DFT results

formula & symmetry & system & functional & result \\
\hline
TaWC2 & P-6m2 & - & r2SCAN & spin polarization of the current (negative for minority spin) -1 %; minimum directional plasma frequency 2.95 eV; intraband plasma frequency maximised over crystal directions 5.15 eV; resistivity × mean free path (ρλ) 11.3 10⁻¹⁶ Ω m²; resistivity times electron mean free path along the axis where the product is smallest 9.1 10⁻¹⁶ Ω m²; highest ρλ among the transport axes 22.2 10⁻¹⁶ Ω m² \\
tetragonal zinc gallium telluride & #82 & temperature: 300 & Boltzmann equation in PET-MAD, on a structure that the potential relaxed and DFT didn't & directionally averaged lattice contribution to the thermal conductivity at 300 K (MLFF + BTE) 6.11 W/mK; highest principal lattice thermal conductivity at 300 K from the Peierls–Boltzmann equation with a machine-learned force field 6.64 W/mK; lattice contribution to the thermal conductivity at 300 K, minimized over direction (Boltzmann equation, ML interatomic potential) 5.85 W/mK; anisotropy factor κ$_{lat}$(max)/κ$_{lat}$(min) at T = 300 K from the BTE with MLIP force constants 1.14; average isotopically pure lattice thermal conductivity at 300 K (BTE, machine-learning potential) 6.29 W/mK; average fractional linewidth Γ/ω at T = 300 K from the phonon BTE with an ML potential 0.74 % \\
orthorhombic AlF$_5$Mn & #63 & - & r2SCAN+U & net magnetization 0.00 μB/atom \\
monoclinic CuO$_6$Pt$_2$Rh & #12 & temperature: 300, mass of: Pt, mass: 58.9 & Boltzmann equation in PET-MAD, on a structure that the potential relaxed and DFT didn't, with Pt's mass set to 58.9 & coherence fraction κ$_C$/κ$_L$ at 300 K (MLIP, BTE, one element's mass changed) 0.50 %; four-phonon scattering fraction for heat-carrying phonons at 300 K (BTE, MLIP, one element's mass changed) 3.0 %; mean free path Λ$_{50}$ at which the normalized cumulative κ$_{lat}$ reaches 0.5 (BTE with an ML potential, one element's mass modified, T = 300 K) 77.8 nm; lattice thermal conductivity along the a axis at 300 K from the Boltzmann transport equation using a machine learning interatomic potential, with the mass of one element altered 50.76 W/mK; κ$_L$ along b at 300 K (BTE, MLIP, one element's mass modified) 42.92 W/mK; lattice thermal conductivity along the c axis at 300 K (BTE, machine-learning potential) with the atomic mass of one element changed 20.13 W/mK \\
La2W2O9 & P-1 & (10-1) surface & r2SCAN & γ$_{surf}$ 0.63 J/m² \\
rhombohedral C$_6$Ca$_2$NaS$_2$ & #160 & - & PBEsol & shear elastic modulus 49 GPa; E 122 GPa \\
trigonal aluminium monosulfide & #164 & - & r2SCAN & net magnetization 0.00 μB/atom \\
Hg3CdGa2S2Cl6 & P-1 & - & a learned potential, on a structure that the potential relaxed and DFT didn't & equilibrium volume V$_0$ from ML force field relaxation only (no DFT relaxation) 25.32 Å³ per atom; ΔE$_f$ with both energy and relaxation from an ML potential instead of DFT -0.958 eV atom⁻¹; MLIP energy above competing phases (MLIP-relaxed structure, no DFT relaxation) 12 meV/atom \\
monoclinic As$_6$CaCo$_3$FeNaTi$_2$W$_2$ & #6 & - & r2SCAN & B$_0$ 109 GPa \\
orthorhombic Ag$_8$Au$_2$CaK & #47 & - & PBEsol & shear elastic modulus 30 GPa; E 79 GPa \\
Lu3InO6 & Ia-3 & - & r2SCAN & theoretical energy band gap 2.74 eV \\
orthorhombic PbS$_3$Ti & #62 & - & r2SCAN & ΔE$_f$ -1.15 eV atom⁻¹ \\
monoclinic Ni$_3$P$_2$ (0 0 1) & #12 & spin-restricted & r2SCAN & E$_{vac}$ − E$_F$ 5.21 eV \\
HfZr5Ni3 & Fmmm & - & r2SCAN & v$_F$ (rms) 2.21 10⁵ m/s; plasma frequency along the a axis 2.47 eV; plasma frequency ω$_p$ along b 2.76 eV; Drude plasma frequency for E ∥ c 2.28 eV \\
orthorhombic BiF$_4$K & #62 & - & HSE06 & theoretical energy band gap 6.26 eV \\
hexagonal C$_8$Nb & #191 & - & PBEsol with the coupling to phonons & electronic specific heat coefficient γ 11.32 mJ/(mol K²) \\